Calculated properties

At the r2SCAN level, AlGaRh2 (P2_1, No. 4) shows an energy relative to the composition-weighted average of RhAl and RhGa in their P213 forms of 1.246 meV/atom.